Simulation summary

RbInBr4 (#14) | HSE06@PBE | calculated minimum direct band gap: 3.054 eV
ordered SnS0.5Se1.5 (#11), free-standing 2D crystal, 3 ML | PBE0@PBE | calculated minimum direct band gap: 2.228 eV
Ta3WMo2 (Amm2), (010) surface, 6.4 Å film | DFT (r2SCAN) | DOS within ~0.2 eV of EF: 1.096 states/eV per atom
ordered Sn0.5Si0.5O2 (#20), Ga_Si center, 1-in-4 replacement | hybrid DFT (HSE06) | calculated largest energy gap near the Fermi level: 3.533 eV | calculated ε(lowest unoccupied) − ε(highest occupied): 0.647 eV | total spin magnetic moment of the cell: 1 Bohr magnetons | highest spin magnetic moment among all atomic sites: 0.219 Bohr magnetons
Zn3S2Se (#156) | HSE03 | calculated largest energy gap near the Fermi level: 2.591 eV | calculated ε(lowest unoccupied) − ε(highest occupied): 2.591 eV
rock-salt RbBr (Fm-3m), (110) surface, 9.9 Å film | DFT (r2SCAN) | CBM depth below vacuum: 1.25 eV
ordered Ga0.4Al0.6As(11-20) (#8), thickness t = 8.0 Å | DFT (LDA) (remark: doubtful: it includes the strain energy of another functional's geometry) | surface energy per unit area: 0.89 J m-2
SnSi2Ge3 (#156), substitutional vanadium impurity at the tin site, 1-in-4 replacement | DFT (r2SCAN) | DOS within ~0.4 eV of EF: 0.156 states/eV per atom | spin polarisation of the electronic states near the Fermi level: 30.73 % | total spin magnetic moment of the cell: 1.588 Bohr magnetons | highest spin magnetic moment among all atomic sites: 1.872 Bohr magnetons
ZrNCl (#166), V_Cl× center, 24-atom supercell, referenced to the pure elements | DFT (LDA) (remark: doubtful: it includes the strain energy of another functional's geometry) | formation enthalpy: 3.84 eV
GaAlBAs3(11-20) (#156), thickness t = 3.8 Å | revPBE | ionization potential (IP): 5.41 eV
PdAu2 (#139), Pd_i× center, simulation box of 27 atoms | DFT-PBE | DOS within ~0.4 eV of EF: 0.502 states/eV per atom
Pt2Ni3, film, in (100) orientation,, approximately 8 Å thick, {211} in cubic notation, with manganese replacing the outermost platinum | optB88-vdW | calculated electronic band gap: 0.00 eV
SbAs7 (#6), Ge_As center (site 7 of 7), 1-in-28 replacement | PBE+D3(BJ) | energy of substitution: -0.03 eV
IrS2 (#62) | PBE0 | calculated largest energy gap near the Fermi level: 1.745 eV | calculated ε(lowest unoccupied) − ε(highest occupied): 1.745 eV [lab value: optical gap 0.9 eV (300 K, direct)]
ordered Hf0.5Zr0.5S2 (#12), free-standing 2D crystal, 3 ML | DFT (LDA) | ionization potential (IP): 6.49 eV
Pt2Si (I4/mmm), (101) surface, 9.9 Å film | DFT (LDA) (remark: doubtful: it includes the strain energy of another functional's geometry) | surface energy per unit area: 1.58 J m-2